{"compound": "InTe", "system": "sheet", "method": "PET-OMAD-S (machine-learned potential)", "lowest Γ-point phonon frequency excluding acoustic modes (imaginary reported as negative) [1/cm]": 29.90}
{"compound": "CrF2", "space_group": "P21/c", "method": "r2SCAN+rVV10", "lowest Γ-point phonon frequency excluding acoustic modes (imaginary reported as negative) [1/cm]": 46.06}
{"compound": "orthorhombic ordered CdS₀.₂₅Se₀.₂₅Te₀.₅", "space_group": "Pmm2", "method": "PBE", "lowest Γ-point phonon frequency excluding acoustic modes (imaginary reported as negative) [1/cm]": -41.38}
{"compound": "delafossite YCuO₂", "space_group": "R-3m", "system": "ε_[0001] = +1%, uniaxial", "method": "PBEsol", "lowest Γ-point phonon frequency excluding acoustic modes (imaginary reported as negative) [1/cm]": 123.9, "⟨ε∞⟩": 5.020, "static refractive index n(0) averaged over directions": 2.240, "birefringence n∥ − n⊥ relative to the optic axis": -0.129}
{"compound": "orthorhombic WRe", "space_group": "Cmmm", "system": "(100) biaxial strain, ε∥ = +2%, ε⊥ = 0", "method": "PBEsol", "remark": "doubtful: differences from other cells or methods may come from unequal k-meshes, smearings or other settings", "lowest Γ-point phonon frequency excluding acoustic modes (imaginary reported as negative) [1/cm]": 88.28}
{"compound": "NaCu3O2", "space_group": "R-3m", "method": "SevenNet-l3i5 (machine-learned potential)", "lowest Γ-point phonon frequency excluding acoustic modes (imaginary reported as negative) [1/cm]": -36.67}
{"compound": "trigonal Ga₂AlP₂Sb", "space_group": "P3m1", "method": "PET-OMat-S (machine-learned potential)", "lowest Γ-point phonon frequency excluding acoustic modes (imaginary reported as negative) [1/cm]": 53.39}
{"compound": "tetragonal RhAl₂", "space_group": "P4/mmm", "method": "PBEsol", "lowest Γ-point phonon frequency excluding acoustic modes (imaginary reported as negative) [1/cm]": 182.3}
{"compound": "matlockite (PbFCl)", "system": "-1.5% biaxial strain parallel to (001)", "method": "LDA", "lowest Γ-point phonon frequency excluding acoustic modes (imaginary reported as negative) [1/cm]": 57.82}
{"compound": "trigonal Zr₂N₂S", "space_group": "P-3m1", "system": "-2.4% biaxial strain parallel to (11-20)", "method": "PET-OMat-S+D3(BJ) (machine-learned potential)", "lowest Γ-point phonon frequency excluding acoustic modes (imaginary reported as negative) [1/cm]": 161.1}
{"compound": "tetragonal TlSbO₂", "space_group": "P4mm", "system": "-2.25% biaxial strain parallel to (001)", "method": "PBE+D3(BJ)", "lowest Γ-point phonon frequency excluding acoustic modes (imaginary reported as negative) [1/cm]": 79.48, "⟨ε∞⟩": 7.207, "static refractive index n(0) averaged over directions": 2.685}
{"compound": "NaYMn2O6", "space_group": "P-6m2", "method": "SevenNet-l3i5 (machine-learned potential)", "lowest Γ-point phonon frequency excluding acoustic modes (imaginary reported as negative) [1/cm]": -249.3}
{"compound": "wurtzite InN", "space_group": "P63mc", "system": "-2.25% biaxial strain in the (11-20) plane, other dimensions held", "method": "MACE-MPA-0 (machine-learned potential)", "lowest Γ-point phonon frequency excluding acoustic modes (imaginary reported as negative) [1/cm]": 87.38}
{"compound": "CuAlSn2O6", "space_group": "R3", "method": "rigid-ion Morse (force field)", "lowest Γ-point phonon frequency excluding acoustic modes (imaginary reported as negative) [1/cm]": 81.84}
{"compound": "alpha-WSi₂", "system": "ε_[100] = -2.25%, uniaxial", "method": "PBE", "remark": "doubtful: differences from other cells or methods may come from unequal k-meshes, smearings or other settings", "lowest Γ-point phonon frequency excluding acoustic modes (imaginary reported as negative) [1/cm]": 261.5}
{"compound": "orthorhombic ZrPtSi", "space_group": "Pnma", "system": "-1.5% biaxial strain parallel to (001)", "method": "PBEsol", "lowest Γ-point phonon frequency excluding acoustic modes (imaginary reported as negative) [1/cm]": 80.44}
{"compound": "LiFe2ZnAs2", "space_group": "P4mm", "system": "+2% uniaxial strain along [001]", "method": "MACE-MPA-0 (machine-learned potential)", "lowest Γ-point phonon frequency excluding acoustic modes (imaginary reported as negative) [1/cm]": 99.31}
{"compound": "hexagonal InBN₂", "space_group": "P-6m2", "method": "rVV10", "lowest Γ-point phonon frequency excluding acoustic modes (imaginary reported as negative) [1/cm]": -280.3}
{"compound": "orthorhombic CoAgCu₂", "space_group": "Cmmm", "method": "EAM (force field)", "lowest Γ-point phonon frequency excluding acoustic modes (imaginary reported as negative) [1/cm]": 64.69}
{"compound": "Mg2AlTaO6", "space_group": "Fm-3m", "method": "r2SCAN+rVV10", "lowest Γ-point phonon frequency excluding acoustic modes (imaginary reported as negative) [1/cm]": -323.8}
{"compound": "delafossite ScCuO2", "space_group": "R-3m", "system": "at 4.5 GPa", "method": "PBEsol", "lowest Γ-point phonon frequency excluding acoustic modes (imaginary reported as negative) [1/cm]": 129.6, "⟨ε∞⟩": 6.155, "static refractive index n(0) averaged over directions": 2.481, "birefringence n∥ − n⊥ relative to the optic axis": -0.171}
{"compound": "MoTe₂", "system": "sheet, -1.2% equibiaxial in-plane strain", "method": "Stillinger-Weber (force field)", "lowest Γ-point phonon frequency excluding acoustic modes (imaginary reported as negative) [1/cm]": 116.7}
{"compound": "SnSiGe2", "space_group": "P-4m2", "system": "+1.2% uniaxial strain along [001]", "method": "PBE", "lowest Γ-point phonon frequency excluding acoustic modes (imaginary reported as negative) [1/cm]": 48.96}
{"compound": "MnBr₂", "system": "sheet, +0.5% equibiaxial in-plane strain", "method": "PBEsol", "lowest Γ-point phonon frequency excluding acoustic modes (imaginary reported as negative) [1/cm]": 86.49}
{"compound": "rhombohedral MgGeN₂", "space_group": "R-3m", "system": "-2% biaxial strain parallel to (0001)", "method": "vdW-DF-C09", "lowest Γ-point phonon frequency excluding acoustic modes (imaginary reported as negative) [1/cm]": 233.8}
{"compound": "MgHgSe2", "space_group": "P3m1", "method": "MACE-MPA-0 (machine-learned potential)", "lowest Γ-point phonon frequency excluding acoustic modes (imaginary reported as negative) [1/cm]": 40.74}
{"compound": "Sb₂SeTe₂", "system": "sheet", "method": "PBEsol", "lowest Γ-point phonon frequency excluding acoustic modes (imaginary reported as negative) [1/cm]": 50.59}
{"compound": "rhombohedral PbHgI₄", "space_group": "R-3m", "method": "r2SCAN+rVV10", "lowest Γ-point phonon frequency excluding acoustic modes (imaginary reported as negative) [1/cm]": 14.53}
{"compound": "cubic In₃BP₄", "space_group": "P-43m", "method": "PBEsol", "lowest Γ-point phonon frequency excluding acoustic modes (imaginary reported as negative) [1/cm]": 69.76, "birefringence n∥ − n⊥ relative to the optic axis": 0.000}
{"compound": "trigonal Ag₂PbGeO₄", "space_group": "P-3m1", "method": "SevenNet-l3i5 (machine-learned potential)", "lowest Γ-point phonon frequency excluding acoustic modes (imaginary reported as negative) [1/cm]": 21.62}
{"compound": "CuPt-ordered In₀.₅Ga₀.₅Sb", "system": "P = 4 GPa", "method": "PBE", "lowest Γ-point phonon frequency excluding acoustic modes (imaginary reported as negative) [1/cm]": 30.27}
{"compound": "CdCl₂", "system": "sheet", "method": "PET-MAD-S 1.6 (machine-learned potential)", "lowest Γ-point phonon frequency excluding acoustic modes (imaginary reported as negative) [1/cm]": 122.2}